DFT results

When Bi substituting for Sn (next to 1 S and 5 Se) in TiSn2SSe5 (Cm) (1 in 6) is calculated with rev-vdW-DF2, the DOS near E_F (about ±0.4 eV) is 0.320 states/eV per atom.
When Y4InCu3 (Im-3m, No. 229) is calculated with PBEsol, the DOS near E_F (about ±0.4 eV) is 0.869 states/eV per atom, the isotropic shear modulus μ (Hill approximation) is 37.93 GPa, the aggregate Young's modulus Y (VRH) is 96.89 GPa, the mixing energy relative to YCu and YIn in the Pm-3m structure is 56.88 meV atom⁻¹, the Voigt-Reuss-Hill Poisson ratio ν_VRH is 0.277 and the longitudinal acoustic velocity (polycrystalline average) is 4.424 km/s.
When Ru-site Ag (Ag_Ru) in TiRu2Al (P4/mmm, No. 123) (6.25% Ag) is calculated with PBEsol (remark: doubtful), the DOS near E_F (about ±0.4 eV) is 0.402 states/eV per atom.
We ran PBE on Si-site Ge (Ge_Si) (next to 1 Mo, 5 Pt and 2 Si) in MoPt2Si3 (Pmc21, No. 26) (1 in 12) and found that its DOS near E_F (about ±0.4 eV) is 0.223 states/eV per atom.
When Hf2ZrAl (Pmm2, No. 25) is calculated with revTPSS, the DOS near E_F (about ±0.4 eV) is 0.931 states/eV per atom.
We ran r²SCAN on Ru-site Bi (Bi_Ru) in rutile RuO2 (25% Bi) and found that its DOS near E_F (about ±0.4 eV) is 0.610 states/eV per atom.
We ran vdW-DF-C09 on CdAg (P4/mmm, No. 123) and found that its DOS near E_F (about ±0.4 eV) is 0.248 states/eV per atom.
When Si-site Sb (Sb_Si) in Pt2GeSi (Pmc21, No. 26) (under +1% of biaxial strain in the (001) plane (on the ordered crystal's own axes), 25% Sb) is calculated with LDA, the DOS near E_F (about ±0.4 eV) is 0.296 states/eV per atom.
We ran LDA (VWN) on Nb substituting for Mo (next to 8 Al and 4 Mo) in Mo3Al5 (Pmmm) (16.7% Nb) and found that its DOS near E_F (about ±0.4 eV) is 0.624 states/eV per atom.
We ran PBEsol on Cu substituting for Ni (site 2 of 3) in Fe7CoNi6 (P4/mmm) (16.7% Cu) and found that its DOS near E_F (about ±0.4 eV) is 0.960 states/eV per atom, its spin polarization near the Fermi level is -25.46 %, its total magnetic moment per cell is 21.95 Bohr magnetons and its largest on-site spin moment is 2.518 Bohr magnetons.
We ran AM05 on Ti2PtNiSi2 (Pmn21, No. 31) (remark: doubtful: the average over energy may be far from the value at the Fermi level itself, and can even change the other way) and found that its DOS near E_F (about ±0.4 eV) is 0.494 states/eV per atom.
We ran PBEsol on a neutral N monovacancy (V_N) in Zr2CN (P4/nmm, No. 129) (32-atom cell) and found that its DOS near E_F (about ±0.4 eV) is 0.234 states/eV per atom.